Computed values

Formula  Space group  Case  Method  Remark  Result
CdSnSeTe(11-20)  R3m, rhombohedral  8.5 Å thick layer  GGA-PBEsol  -  ionization potential 4.52 eV
MgHf2O5  Cmcm, orthorhombic  -  GGA-PBE  doubtful  orientationally averaged effective hole mass (harmonic average) 1.047 m₀
MgCd2HgTe4  Cm, monoclinic  -  GGA-PBEsol  -  B0 40 GPa
RhCo  P-6m2  (11-20) surface, 7.9 Å film  GGA-PBEsol  -  average nearest-neighbor distance 2.452 Å; film thickness (nucleus to nucleus) 6.569 Å; separation of the closest pair of atoms 2.383 Å
ordered Hf0.5Zr0.5O2  I4_1/a, tetragonal  neutral vacant Hf site, supercell size: 24 atoms, reference: pure elements  GGA-PBE  doubtful: it includes the strain energy of another functional's geometry  defect formation energy 16.45 eV
In4PN3  P-43m, cubic  substitutional Te impurity at the P site, 1 out of 4  PBE+D3  -  theoretical gap between the highest occupied and lowest unoccupied levels 0.000 eV
Co5O8  F-43m, cubic  substitutional Zn impurity at the Co site (4-fold site), 1 out of 10  r²SCAN  doubtful  mean density of states in a window of roughly ±0.4 eV centred on EF 0.610 states/eV per atom
Pt3S2Se4  P3m1, trigonal  neutral vacant S site (site 2 of 2), supercell size: 36 atoms, reference: pure elements  optB88-vdW  doubtful: it includes the strain energy of another functional's geometry  defect formation energy 2.01 eV